Calculated properties

| Compound | Symmetry | Case | Functional | Remark | Lowest diagonal component of the elastic dipole tensor in its principal axes, for charge state -1 and a Fermi level at the valence band edge (positive if it swells the crystal) [eV] | Intermediate principal value of the elastic dipole tensor (positive = expansive) for charge state -1, Fermi level at the VBM [eV] | Largest eigenvalue of the defect force-dipole tensor at charge -1, with the Fermi level at the valence band edge (positive when the defect expands the lattice) [eV] |
|---|---|---|---|---|---|---|---|
| alpha-quartz SiO2 | P3221 | Ge on Si's site next to interstitial O, in its lowest form at each charge | HSE06 | the supercell may bias an open shell's anisotropy; not checked against measurements | 0.0 | 1.3 | 7.1 |